At the r2SCAN+rVV10 level, orthorhombic ordered In0.2Al0.8Sb in Imm2, #44 (at T = 300 K) shows a lattice thermal conductivity (k_L) of 19 W/(m K), a lattice thermal conductivity without isotope scattering of 20 W/(m K), a κ_lat (grain size 100 nm) of 6.3 W/(m K), a thermal diffusivity α (lattice only) of 15 mm²/s, an isochoric heat capacity per unit volume of 1.27 MJ/(m³ K) and an anharmonic phonon linewidth as a percentage of phonon frequency (weighted by heat capacity) of 0.36.
At the r2SCAN level, alpha-FeP4 in P21/c (at 300 K) shows a phonon thermal conductivity along the a axis of 38 W/(m K), a κ_lat (b axis) of 30 W/(m K) and a lattice thermal conductivity along the c axis of 36 W/(m K).
At the r2SCAN level, tetragonal AgCu2MnS4 (silver copper manganese sulfide) in I-42m, #121 (at T = 300 K) (remark: metallic, and in good metals electrons carry most of the heat; the lattice part leaves out scattering by electrons, so may be too high) shows a lattice thermal conductivity (k_L) of 1.5 W/(m K), a lattice thermal conductivity without isotope scattering of 1.5 W/(m K), a κ_lat (grain size 100 nm) of 1.1 W/(m K), a thermal diffusivity α (lattice only) of 0.75 mm²/s, an isochoric heat capacity per unit volume of 2.01 MJ/(m³ K) and an anharmonic phonon linewidth as a percentage of phonon frequency (weighted by heat capacity) of 3.7.
At the r2SCAN level, rhombohedral BiMg2InO6 (bismuth magnesium indium oxide) in R3, #146 (at T = 300 K) shows a phonon thermal conductivity along the a axis of 11 W/(m K), a κ_lat (b axis) of 11 W/(m K) and a lattice thermal conductivity along the c axis of 11 W/(m K).
At the r2SCAN+rVV10 level, trigonal ordered Mg0.8Cd0.2Se in P3m1, #156 (at T = 300 K) shows a lattice thermal conductivity (k_L) of 7.9 W/(m K), a lattice thermal conductivity without isotope scattering of 8.4 W/(m K), a κ_lat (grain size 100 nm) of 4.8 W/(m K), a thermal diffusivity α (lattice only) of 5.4 mm²/s, an isochoric heat capacity per unit volume of 1.45 MJ/(m³ K) and an anharmonic phonon linewidth as a percentage of phonon frequency (weighted by heat capacity) of 1.1.
At the r2SCAN level, monoclinic ScP5 (scandium phosphide) in P21/m, #11 (at T = 600 K) shows a phonon thermal conductivity along the a axis of 3.9 W/(m K), a κ_lat (b axis) of 5.3 W/(m K) and a lattice thermal conductivity along the c axis of 5.1 W/(m K).
At the r2SCAN+rVV10 level, tetragonal CuIn4AlSe8 (copper indium aluminum selenide) in P-42m, #111 (at T = 300 K) shows a lattice thermal conductivity (k_L) of 3.0 W/(m K), a lattice thermal conductivity without isotope scattering of 3.0 W/(m K), a κ_lat (grain size 100 nm) of 1.8 W/(m K), a thermal diffusivity α (lattice only) of 2.1 mm²/s, an isochoric heat capacity per unit volume of 1.46 MJ/(m³ K) and an anharmonic phonon linewidth as a percentage of phonon frequency (weighted by heat capacity) of 1.5.
According to r2SCAN, edgarbaileyite (Hg6Si2O7) (at T = 300 K) has a phonon thermal conductivity along the a axis of 2.7 W/(m K), a κ_lat (b axis) of 0.89 W/(m K) and a lattice thermal conductivity along the c axis of 0.81 W/(m K).
At the r2SCAN level, tetragonal copper monoxide in I4/m, #87 (at T = 300 K) shows a lattice thermal conductivity (k_L) of 26 W/(m K), a lattice thermal conductivity without isotope scattering of 26 W/(m K), a κ_lat (grain size 100 nm) of 13 W/(m K), a thermal diffusivity α (lattice only) of 8.8 mm²/s, an isochoric heat capacity per unit volume of 2.96 MJ/(m³ K) and an anharmonic phonon linewidth as a percentage of phonon frequency (weighted by heat capacity) of 0.99. Experiment gives CuO (C2/c) a thermal conductivity of 13.5 W/(m K) (298 K).
According to r2SCAN+U, NiGe(BO3)2 in R-3 (at 300 K) has a phonon thermal conductivity along the a axis of 24 W/(m K), a κ_lat (b axis) of 24 W/(m K) and a lattice thermal conductivity along the c axis of 18 W/(m K).
According to r2SCAN+rVV10, monoclinic RbVP2S7 in C2, #5 (at T = 300 K) has a phonon thermal conductivity along the a axis of 1.3 W/(m K), a κ_lat (b axis) of 0.74 W/(m K) and a lattice thermal conductivity along the c axis of 0.47 W/(m K).
According to r2SCAN, monoclinic Ni19Ge12 (nickel germanide) in C2, #5 (at T = 300 K) (remark: metallic, and in good metals electrons carry most of the heat; the lattice part leaves out scattering by electrons, so may be too high) has a lattice thermal conductivity (k_L) of 1.4 W/(m K), a lattice thermal conductivity without isotope scattering of 1.4 W/(m K), a κ_lat (grain size 100 nm) of 1.3 W/(m K), a thermal diffusivity α (lattice only) of 0.44 mm²/s, an isochoric heat capacity per unit volume of 3.13 MJ/(m³ K) and an anharmonic phonon linewidth as a percentage of phonon frequency (weighted by heat capacity) of 4.4.